HfNiGa (space group I4mm, tetragonal) by HSE06 -> volume 15.3 Å^3/atom
In₃GaSe₂S₂ (space group R3m, rhombohedral), at 6 GPa by HSE06+D3(BJ) (remark: without LO-TO splitting) -> highest phonon wavenumber at q = 0 (without LO–TO splitting) 331 1/cm
Ir₅Ni (space group P4/mmm, tetragonal), (110) biaxial strain, ε = +2% by SevenNet-0 (machine-learned potential) -> volume 14.0 Å^3/atom
MoSeTe (space group R3m, rhombohedral), (0001) biaxial strain, ε = -1.5% by HSE06 -> calculated lowest direct bandgap 1.976 eV
BaLaZn₂Si₂ (space group P3̄m1, trigonal), +2% biaxial strain parallel to (0001), zero out-of-plane strain by LDA -> electronic density of states near the Fermi level (within about 0.2 eV) 0.615 states/eV per atom
Zn2Ge2P3Bi (space group C2) by PBEsol -> heat of formation -0.06 eV/atom
3R-NbS₂, (0001) biaxial strain, ε = -0.5% by r2SCAN+D3(BJ) -> strain perpendicular to the (0001) plane 0.128 %
Ti₃GaC (space group Cmcm, orthorhombic) by PBEsol -> volume 13.7 Å^3/atom